First-principles data

hexagonal TmAuO2 (P63/mmc) was studied in DFT-r2SCAN, where its V/N equals 16 Å³/atom.